Within DFT (PBEsol), AlTaO4 [Cmmm] (at a pressure of 9 GPa) is found to have a lowest optical phonon at the zone centre (negative if imaginary) of 120.1 cm⁻¹.
Sr2VReS6 [Fm-3m] was studied in DFT (PBEsol), where its lowest optical phonon at the zone centre (negative if imaginary) equals -139.3 cm⁻¹.
PbGe3O8 [Cmmm] was studied in r2SCAN+rVV10, where its lowest optical phonon at the zone centre (negative if imaginary) equals 96.41 cm⁻¹.
PbZrO3 [P4mm] was studied in DFT (LDA), where its lowest optical phonon at the zone centre (negative if imaginary) equals -59.30 cm⁻¹, its mean electronic relative permittivity equals 6.218, its long-wavelength refractive index (mean over directions) equals 2.494 and its birefringence (extraordinary less ordinary index) equals -0.075. Experimentally, PbZrO3 (Pbam) has an electronic permittivity of 4.8 and a refractive index of 2.2 (at 589 nm, greatest principal value).